Calculated properties

first intermediate for Ti-O bond breaking with aqueous HF2⁻ as the etching species (TiO2 represented by the Ti(OH)F2-OTi(OH)3 cluster), 3 further explicit waters, etchant at 1 mol/L, a path on which the metal first binds the new group; at this point: with the bond whole and a new group other than water on the metal / B3LYP-D4/C-PCM / Ti-O distance (bond to the leaving group): 1.723 Å
first intermediate in the aqueous cleavage of the Ti-O bond of Ti(OH)3-OTi(OH)3 (a cluster model of TiO2) by acetic acid, 3 further explicit waters, etchant at 1 mol/L, a path on which the metal first binds the new group; at this point: with the bond whole and a new group other than water on the metal / B3LYP-D4/C-PCM / Ti-O distance (bond to the leaving group): 1.811 Å